amorphous GeSe2, one NH3 molecule, at one cell's bottleneck, centred 2.26 Å from the nearest atom of the undisturbed glass, closest contact H to Se 2.66 Å, at the transition state by r2SCAN+rVV10 (remark: a learned potential made the glass; one of the path's saddles is unconfirmed, so the barrier may be too low; a lower path may be missing) -> maximum guest harmonic frequency in the frozen-host approximation 3550 cm-1, harmonic vibrational frequency of the guest's 2nd highest mode with the glass atoms frozen 3540 cm-1, 3rd highest harmonic frequency from the guest-only partial Hessian 3410 cm-1, guest harm. vib. freq. (4th highest, glass fixed) 1620 cm-1, guest harm. vib. freq. (5th highest, glass fixed) 1600 cm-1, guest harm. vib. freq. (6th highest, glass fixed) 1060 cm-1
BSG oxide with a 4:15 B-to-Si atomic ratio (simulation cell Si₃₀B₈O₇₂), one CO2 molecule, at one cell's bottleneck, in a ring of 7 Si, 3 B and 10 O atoms, centred 2.44 Å from the nearest atom of the undisturbed glass, closest contact C to O 2.69 Å, at the transition state by r2SCAN+rVV10 (remark: the glass is a bond-switching model) -> guest harm. vib. freq. (7th highest, glass fixed) 120 cm-1, guest harm. vib. freq. (8th highest, glass fixed) 110 cm-1
a-LaAlO₃, one Ne atom, at one cell's bottleneck, in a ring of 1 Al, 3 La and 4 O atoms, centred 1.68 Å from the nearest atom of the undisturbed glass, closest contact Ne to O 2.40 Å, at the transition state by r2SCAN+rVV10 (remark: a learned potential made the glass; bonds of the glass change) -> maximum guest harmonic frequency in the frozen-host approximation 350 cm-1, harmonic vibrational frequency of the guest's 2nd highest mode with the glass atoms frozen 190 cm-1
silicon-rich a-SiN:H ([H] = 13 at.%, cell composition Si₅₂N₅₆H₁₆), one He atom, most favorable site in one cell, center to nearest glass atom 2.48 Å before insertion, shortest contact after insertion 2.51 Å for He–H, no thermal motion by r2SCAN+rVV10 (remark: the glass is a bond-switching model) -> maximum guest harmonic frequency in the frozen-host approximation 190 cm-1, harmonic vibrational frequency of the guest's 2nd highest mode with the glass atoms frozen 120 cm-1, 3rd highest harmonic frequency from the guest-only partial Hessian 80 cm-1
a-GeS₂, one CO2 molecule, single-cell bottleneck, center-to-nearest-atom distance 2.53 Å in the pristine glass, closest approach 2.82 Å between O and S, evaluated at the transition state by r2SCAN+rVV10 (remark: a learned potential made the glass) -> maximum guest harmonic frequency in the frozen-host approximation 2390 cm-1, harmonic vibrational frequency of the guest's 2nd highest mode with the glass atoms frozen 1350 cm-1, 3rd highest harmonic frequency from the guest-only partial Hessian 620 cm-1, guest harm. vib. freq. (4th highest, glass fixed) 590 cm-1, guest harm. vib. freq. (5th highest, glass fixed) 180 cm-1, guest harm. vib. freq. (6th highest, glass fixed) 160 cm-1
amorphous CaMgSi2O6, one H2O molecule, at one cell's bottleneck, centred 1.93 Å from the nearest atom of the undisturbed glass, closest contact H to O 1.53 Å, at the transition state by r2SCAN+rVV10 (remark: a learned potential made the glass; bonds of the glass change; for the intact gas, which may also react with the glass; a lower path may be missing) -> maximum guest harmonic frequency in the frozen-host approximation 3060 cm-1, harmonic vibrational frequency of the guest's 2nd highest mode with the glass atoms frozen 2640 cm-1, 3rd highest harmonic frequency from the guest-only partial Hessian 1570 cm-1, guest harm. vib. freq. (4th highest, glass fixed) 1030 cm-1, guest harm. vib. freq. (5th highest, glass fixed) 980 cm-1, guest harm. vib. freq. (6th highest, glass fixed) 840 cm-1
a-Sc₂O₃, one N2 molecule, at one cell's bottleneck, in a ring of 5 Sc and 5 O atoms, centred 1.63 Å from the nearest atom of the undisturbed glass, closest contact N to O 2.22 Å, at the transition state by r2SCAN+rVV10 (remark: a learned potential made the glass; bonds of the glass change; for the intact gas, which may also react with the glass; a lower path may be missing) -> maximum guest harmonic frequency in the frozen-host approximation 2230 cm-1, harmonic vibrational frequency of the guest's 2nd highest mode with the glass atoms frozen 430 cm-1, 3rd highest harmonic frequency from the guest-only partial Hessian 340 cm-1, guest harm. vib. freq. (4th highest, glass fixed) 290 cm-1, guest harm. vib. freq. (5th highest, glass fixed) 190 cm-1
borophosphosilicate glass with three B and two P to 14 Si (modelled as Si28B6P4O75), one N2 molecule, at one cell's bottleneck, in a ring of 5 Si, 3 B, 2 P and 10 O atoms, centred 1.99 Å from the nearest atom of the undisturbed glass, closest contact N to B 2.56 Å, at the transition state by r2SCAN+rVV10 (remark: the glass is a bond-switching model) -> maximum guest harmonic frequency in the frozen-host approximation 2480 cm-1, harmonic vibrational frequency of the guest's 2nd highest mode with the glass atoms frozen 280 cm-1, 3rd highest harmonic frequency from the guest-only partial Hessian 280 cm-1, guest harm. vib. freq. (4th highest, glass fixed) 160 cm-1, guest harm. vib. freq. (5th highest, glass fixed) 160 cm-1